First-principles data

formula & symmetry & case & method & polarization-dependent reflectance difference (800 nm) [points] \\
\hline
MgCuSn & F-43m & wavelength: 800, thickness: 10 & PBEsol & 0 \\